Calculated properties

compound; space group; method; density of electronic states g(E) within roughly 0.4 eV on either side of the Fermi level [states/eV per atom]
Zr5S2; P-1; GFN1-xTB (tight binding); 2.977
IrRuLaB2; I-4m2; MN15-L; 0.327